Calculated properties

## gadolinium and niobium co-doped Hf<sub>0.5</sub>Zr<sub>0.5</sub>O<sub>2</sub>, antipolar orthorhombic phase (Pbca), at 12.5% and 12.5% of cation sites, respectively, stress-free, one quasi-random Hf12Zr12Gd4Nb4O64 cell
HSE06 on r2SCAN+rVV10 geometries results
remark: not checked against measurements
total energy relative to the ferroelectric orthorhombic phase (Pca21): -3.1 meV per formula unit

## tetragonal (P42/nmc) ZrO2 with La on 12.5% of the cation sites and compensating vacancies on 3.12% of the O sites, with the dopants clustered on neighbouring sites, stress-free, Zr28La4O62 cell
HSE06 on r2SCAN+rVV10 geometries results
remark: the same calculation in r2SCAN+rVV10 missed its lab check; the polar phase is strongly distorted; the tetragonal cell is distorted, and is tetragonal only on average
total energy relative to the ferroelectric orthorhombic phase (Pca21): -31.8 meV per formula unit

## nonpolar orthorhombic Pbcn HfO<sub>2</sub> co-doped with 12.5% Nb on the cation sublattice and 6.25% N on the anion sublattice, stress-free, one quasi-random Hf28Nb4O60N4 cell
LDA results
remark: not checked against measurements
total energy relative to the ferroelectric orthorhombic phase (Pca21): 119.1 meV per formula unit

## antipolar orthorhombic (Pbca) HfO2 with Y on 6.25% of the cation sites and compensating vacancies on 1.56% of the O sites, with the dopants filling adjacent cation planes in turn, normal to the polar phase's b axis, stress-free, Hf30Y2O63 cell
r2SCAN+rVV10 results
remark: not checked against measurements
total energy relative to the ferroelectric orthorhombic phase (Pca21): -16.7 meV per formula unit

## m-phase Hf<sub>0.5</sub>Zr<sub>0.5</sub>O<sub>2</sub> (P21/c) with a carbon content of 12.5% of all cations, stress-free, one quasi-random Hf14Zr14C4O64 cell
PBEsol results
remark: not checked against measurements
total energy relative to the ferroelectric orthorhombic phase (Pca21): -46.0 meV per formula unit

## tetragonal (P42/nmc) Hf<sub>0.5</sub>Zr<sub>0.5</sub>O<sub>2</sub>:Be with Be at a cation-site fraction of 6.25% and compensating V_O at an O-site fraction of 3.12%, stress-free, one quasi-random Hf15Zr15Be2O62 cell
LDA results
remark: the same calculation in r2SCAN+rVV10 missed its lab check
total energy relative to the ferroelectric orthorhombic phase (Pca21): -25.3 meV per formula unit

## monoclinic (P21/c) Hf0.5Zr0.5O2 with Y on 3.12% of the cation sites, Sc on 3.12% of the cation sites and compensating vacancies on 1.56% of the O sites, stress-free, one quasi-random Hf15Zr15YScO63 cell
r2SCAN results
remark: not checked against measurements
total energy relative to the ferroelectric orthorhombic phase (Pca21): -49.5 meV per formula unit

## La,Ga-codoped t-Hf<sub>0.5</sub>Zr<sub>0.5</sub>O<sub>2</sub> (P42/nmc) with 6.25% La and 6.25% Ga on the cation sublattice and 3.12% of O sites vacant for charge compensation, stress-free, one quasi-random Hf14Zr14La2Ga2O62 cell
r2SCAN results
remark: the same calculation in r2SCAN+rVV10 missed its lab check
total energy relative to the ferroelectric orthorhombic phase (Pca21): -21.3 meV per formula unit

## monoclinic (P21/c) ZrO2 with Sn on 3.12% of the cation sites, stress-free, one quasi-random Zr31SnO64 cell
PBEsol results
remark: not checked against measurements
total energy relative to the ferroelectric orthorhombic phase (Pca21): -50.0 meV per formula unit

## lutetium and niobium co-doped ZrO<sub>2</sub>, antipolar orthorhombic phase (Pbca), at 3.12% and 3.12% of cation sites, respectively, stress-free, one quasi-random Zr30LuNbO64 cell
HSE06 on r2SCAN+rVV10 geometries results
remark: not checked against measurements
total energy relative to the ferroelectric orthorhombic phase (Pca21): -7.2 meV per formula unit

## monoclinic (P21/c) ZrO2 with uncompensated vacancies on 3.12% of the O sites, stress-free, Zr32O62 cell
r2SCAN+rVV10 results
remark: not checked against measurements
total energy relative to the ferroelectric orthorhombic phase (Pca21): -26.6 meV per formula unit

## Y,Ce-codoped t-HfO<sub>2</sub> (P42/nmc) with 12.5% Y and 6.25% Ce on the cation sublattice and 3.12% of O sites vacant for charge compensation, stress-free, one quasi-random Hf26Y4Ce2O62 cell
HSE06 on r2SCAN+rVV10 geometries results
remark: the same calculation in r2SCAN+rVV10 missed its lab check; the polar phase is strongly distorted; the tetragonal cell is distorted, and is tetragonal only on average
total energy relative to the ferroelectric orthorhombic phase (Pca21): 3.6 meV per formula unit

## tetragonal (P42/nmc) HfO2 with Co on 9.38% of the cation sites and compensating vacancies on 4.69% of the O sites, stress-free, one quasi-random Hf29Co3O61 cell
r2SCAN results
remark: the same calculation in r2SCAN+rVV10 missed its lab check; the tetragonal cell is distorted, and is tetragonal only on average
total energy relative to the ferroelectric orthorhombic phase (Pca21): -22.9 meV per formula unit

## monoclinic (P21/c) HfO2 with Yb on 6.25% of the cation sites and compensating vacancies on 1.56% of the O sites, stress-free, one quasi-random Hf30Yb2O63 cell
PBEsol results
remark: not checked against measurements
total energy relative to the ferroelectric orthorhombic phase (Pca21): -53.1 meV per formula unit

## antipolar orthorhombic (Pbca) HfO2 with La on 18.8% of the cation sites and compensating vacancies on 4.69% of the O sites, stress-free, one quasi-random Hf26La6O61 cell
r2SCAN+rVV10 results
remark: not checked against measurements; the polar phase is strongly distorted; the antipolar phase is strongly distorted
total energy relative to the ferroelectric orthorhombic phase (Pca21): -29.9 meV per formula unit

## antipolar Pbca HfO<sub>2</sub> with a cation-site Sn fraction of 3.12% and an uncompensated O-site vacancy fraction of 3.12%, stress-free, one quasi-random Hf31SnO62 cell
LDA results
remark: not checked against measurements
total energy relative to the ferroelectric orthorhombic phase (Pca21): -9.6 meV per formula unit

## antipolar orthorhombic (Pbca) Hf0.5Zr0.5O2 with Pb on 3.12% of the cation sites and compensating vacancies on 1.56% of the O sites, stress-free, one quasi-random Zr16Hf15PbO63 cell
LDA results
remark: not checked against measurements
total energy relative to the ferroelectric orthorhombic phase (Pca21): -12.1 meV per formula unit

## antipolar orthorhombic (Pbca) Hf0.5Zr0.5O2 with Ge on 6.25% of the cation sites, stress-free, one quasi-random Hf15Zr15Ge2O64 cell
HSE06 on r2SCAN+rVV10 geometries results
remark: not checked against measurements
total energy relative to the ferroelectric orthorhombic phase (Pca21): 21.1 meV per formula unit

## orthorhombic antipolar ZrO<sub>2</sub> (space group No. 61, Pbca) containing lutetium on 18.8% of its cation sites and charge-balancing oxygen vacancies on 4.69% of its O sites, stress-free, one quasi-random Zr26Lu6O61 cell
r2SCAN results
remark: not checked against measurements; the polar phase is strongly distorted; a more distorted form of the stress-free antipolar phase is lower
total energy relative to the ferroelectric orthorhombic phase (Pca21): -2.3 meV per formula unit

## Pbcn-phase HfO<sub>2</sub> with Ce substituting 6.25% of the cations, stress-free, one quasi-random Hf30Ce2O64 cell
HSE06 on r2SCAN+rVV10 geometries results
remark: not checked against measurements
total energy relative to the ferroelectric orthorhombic phase (Pca21): -0.7 meV per formula unit

## non-polar orthorhombic (Pbcn) HfO2 with Ta on 3.12% of the cation sites and N on 1.56% of the anion sites, stress-free, one quasi-random Hf31TaO63N cell
PBEsol results
remark: not checked against measurements
total energy relative to the ferroelectric orthorhombic phase (Pca21): 59.0 meV per formula unit

## m-ZrO<sub>2</sub> (P21/c) with Ge on 6.25% of cation sites, arranged so the dopants fill neighbouring cation planes in turn, the planes normal to the polar phase's b axis, stress-free, Zr30Ge2O64 cell
r2SCAN+rVV10 results
remark: not checked against measurements
total energy relative to the ferroelectric orthorhombic phase (Pca21): -27.7 meV per formula unit

## m-phase Hf<sub>0.5</sub>Zr<sub>0.5</sub>O<sub>2</sub> (P21/c) containing scandium at 12.5% and niobium at 12.5% of all cations, stress-free, one quasi-random Hf12Zr12Sc4Nb4O64 cell
r2SCAN results
remark: not checked against measurements
total energy relative to the ferroelectric orthorhombic phase (Pca21): -55.0 meV per formula unit

## Sm-doped monoclinic HfO<sub>2</sub> (P21/c) with Sm on 6.25% of cation sites and charge-compensating vacancies on 1.56% of O sites, stress-free, one quasi-random Hf30Sm2O63 cell
LDA results
remark: not checked against measurements
total energy relative to the ferroelectric orthorhombic phase (Pca21): -31.0 meV per formula unit

## antipolar Pbca Hf<sub>0.5</sub>Zr<sub>0.5</sub>O<sub>2</sub> with a cation-site Sc fraction of 6.25% and O-site vacancy fractions of 1.56% compensating plus 1.56% uncompensated, stress-free, one quasi-random Hf15Zr15Sc2O62 cell
PBEsol results
remark: not checked against measurements
total energy relative to the ferroelectric orthorhombic phase (Pca21): -12.4 meV per formula unit

## m-phase HfO<sub>2</sub> (P21/c) containing lutetium at 6.25% and tantalum at 6.25% of all cations, stress-free, one quasi-random Hf28Lu2Ta2O64 cell
r2SCAN+rVV10 results
remark: not checked against measurements
total energy relative to the ferroelectric orthorhombic phase (Pca21): -40.0 meV per formula unit

## Lu-doped monoclinic HfO<sub>2</sub> (P21/c) with Lu on 12.5% of cation sites and charge-compensating vacancies on 3.12% of O sites, stress-free, one quasi-random Hf28Lu4O62 cell
LDA results
remark: not checked against measurements
total energy relative to the ferroelectric orthorhombic phase (Pca21): -30.2 meV per formula unit

## tetragonal polymorph of HfO<sub>2</sub> (P42/nmc) with 12.5% of its cations replaced by Al, one cation plane normal to the polar phase's b axis being filled before the adjacent one is started, and 3.12% of its O sites left vacant to balance the charge, stress-free, Hf28Al4O62 cell
LDA results
remark: the same calculation in r2SCAN+rVV10 missed its lab check
total energy relative to the ferroelectric orthorhombic phase (Pca21): -16.1 meV per formula unit

## m-phase HfO<sub>2</sub> (P21/c) with a carbon content of 6.25% of all cations, stress-free, one quasi-random Hf30C2O64 cell
PBEsol results
remark: not checked against measurements
total energy relative to the ferroelectric orthorhombic phase (Pca21): -62.3 meV per formula unit

## tetragonal (P42/nmc) Hf0.5Zr0.5O2 with La on 12.5% of the cation sites and Ta on 12.5% of the cation sites, stress-free, one quasi-random Hf12Zr12La4Ta4O64 cell
LDA results
remark: the same calculation in r2SCAN+rVV10 missed its lab check; the polar phase is strongly distorted; the tetragonal cell is distorted, and is tetragonal only on average
total energy relative to the ferroelectric orthorhombic phase (Pca21): -37.3 meV per formula unit

## tetragonal (P42/nmc) ZrO<sub>2</sub>:Ga with Ga at a cation-site fraction of 12.5% and compensating V_O at an O-site fraction of 3.12%, stress-free, one quasi-random Zr28Ga4O62 cell
r2SCAN+rVV10 results
remark: this method missed its lab check; the polar phase is strongly distorted; the tetragonal cell is distorted, and is tetragonal only on average
total energy relative to the ferroelectric orthorhombic phase (Pca21): -38.5 meV per formula unit

## ZrO<sub>2</sub>, tetragonal, S.G. P42/nmc, cation sites 3.12% La and 3.12% Nb, stress-free, one quasi-random Zr30LaNbO64 cell
r2SCAN+rVV10 results
remark: this method missed its lab check
total energy relative to the ferroelectric orthorhombic phase (Pca21): 19.0 meV per formula unit